Calculated properties

| compound | case | functional | remark | result |
|---|---|---|---|---|
| the gas-phase reaction Si(CH3)3(OH) → Si(CH2)(CH3)2 + H2O | - | transition-state theory on CCSD(T)//PBE0-D3(BJ) with Lindemann falloff | the same calculation in ωB97M-V missed its lab check on main-group rates; the saddle lies below the separated products | common logarithm of the gas-phase rate coefficient in s⁻¹ at 300 °C, N$_2$ pressure 100 Pa -14.9 |
| reaction Ru(Cp)* → Ru(cyclo[CCHCHCHCH])* + H* on Ru(0001) precovered with 3.9 CN per nm² | 1.02 nm² cell | RPBE//rev-vdW-DF2 | this method puts whole depositions too far uphill | ΔE$_r$ (each adsorbed species calculated separately) 0.64 eV |
| wurtzite Al$_{0.75}$Sc$_{0.25}$N with 16.7% La on the cation sublattice | (0001) film at 0% biaxial strain, one quasi-random Al28Sc12La8N48 cell, single domain | r²SCAN | not checked against measurements | piezoelectric tensor component e$_{33}$ 1.93 C/m²; piezoelectric tensor component e$_{31}$ -0.63 C/m²; piezoelectric tensor component e$_{15}$ -0.53 C/m²; piezoelectric modulus e$_{31}$,f of a laterally clamped film -1.64 C/m² |
| amorphous Al$_2$O$_3$ surface bearing 7.2 OH per square nanometre | etch step HBr(g) → Br (held as an anion, near the surface but with no covalent bond to it) + H (on 1 OH) (HBr splitting its H-Br bond, starting over Al and O), 1.11 nm² cell | ωB97M-V//r2SCAN+rVV10 | not checked against measurements; one patch of a glass that a learned potential made; the surface is metastable, as it has a lower form | initial-state adsorption energy E$_{ads}$ (negative values indicate binding) -0.44 eV; reaction energy from the separated reactants to the product -0.46 eV; ΔE of the same dissociation (separated reactants → most stable product found, not necessarily bonded as written) -1.12 eV |
| amorphous In-Ga-Zn-O (In:Ga:Zn = 5:1:6) | O atom (bonded to 1 In and 3 Zn; 3.25 Å from the defect) at an O vacancy holding two H (charge 0; as two H on metals; the missing O was bonded to 2 In and 1 Ga; nearest metals Ga at 1.8 Å, In at 2.1 Å, Zn at 3.0 Å, In at 3.2 Å and Zn at 3.4 Å) | r²SCAN | not checked against measurements; a learned potential made the glass; includes a lasting rearrangement of the glass; with the core hole its sign may differ | ΔE$_B$(O 1s, initial state) with respect to the pristine-film O average 0.16 eV; defect-induced initial-state shift in the O 1s binding energy of the same atom 0.00 eV |
| bare Cu(111) | HfCl4 adsorbed on a full inhibitor layer of butyl(dimethylamino)dimethylsilane (bound by SiMe2(nBu)(NMe2) → SiC8H20N* + ½ H2; 1.3 per nm²), 1.48 nm² cell | transition-state theory on r2SCAN+rVV10 | not checked against measurements; it binds more strongly between the inhibitors; rates may be too high at low temperature; with estimated vibrations | Arrhenius activation energy of molecular desorption at 250 °C 0.45 eV; log10(ν$_{des}$ / s⁻¹) for desorption of the intact molecule at 250 °C 16.5; log10 of the molecular desorption rate constant in s⁻¹ at 150 °C 11.1; log10 of the molecular desorption rate constant in s⁻¹ at 250 °C 12.1; log10 of the molecular desorption rate constant in s⁻¹ at 350 °C 12.8 |
| Ti in place of one Al atom 4.3 Å below the Al/Rh-terminated RhAl(110) surface | - | rev-vdW-DF2 | this method missed its lab check on pure metals | energy to replace one aluminum atom with titanium using the elemental solids as reservoirs 0.33 eV |
| Si | hydrogen-vacancy pair (H$_{\mathrm{i}}$–V$_{\mathrm{Si}}$), charge -1, spin 1, about C3v symmetry, nucleus: Si with 3 Si at 2.34 to 2.37 Å, with the most spin, mean of 3 alike | r2SCAN on HSE06 geometries | the ground state is unsure | Voronoi atomic spin population ρ 0.351 electrons |
| bare (111) face of platinum | reaction HfCp2Me2 → C12H15Hf* + H* (by C-H scission; HfCp2Me2 = bis(cyclopentadienyl)dimethylhafnium), 1.07 nm² cell | optB88-vdW//r2SCAN+rVV10 | r2SCAN+rVV10 missed its lab check on barriers; its electronic state is in doubt | E$_{TS}$ relative to the separated reactants -1.26 eV |
| reaction Cu(hfac)2* → Cu(CF3C(O)CC(CF3)O)(hfac)* + H* on Al-terminated θ-CuAl2(001) precovered with 0.5 hfac per nm² | 1.83 nm² cell, hfac: hexafluoroacetylacetonate | r2SCAN+rVV10//rev-vdW-DF2 | the same calculation in rev-vdW-DF2 missed its lab check on clean surfaces' barriers; an adsorbed state may be short-lived; it may split as it lands; the surface itself rearranges | intrinsic activation energy of the surface step, from the adsorbed reactant 2.82 eV |
| reconstructed clean β-Si$_3$N$_4$(0001) surface after replacement of 2.7 N atoms per nm² with 3 Cl each | removal of one surface atom as SiCl4(g), 1.50 nm² cell | rev-vdW-DF2//r2SCAN+rVV10 | not checked against measurements; a rebuilt layer, which a real surface needn't reach; an upper bound | lowest removal energy found among the sites, with any ligands supplied by the surface 3.30 eV |
| H_i in an amorphous-Al$_2$O$_3$ stack bounded by Mo(110) electrodes, with 6.2 more O atoms per nm² | 3.3 Å inside the electrode from interface 1, 8.9×10¹³ per cm² | GGA-PBEsol | one site in one model | QTAIM atomic charge of H -0.48 e |